Calculations on a (11-20) film of B2 Gd1 (thickness ~8 Å, Sc replacing the outermost Gd atoms) with GGA-PBEsol yield a work function of 3.7 eV.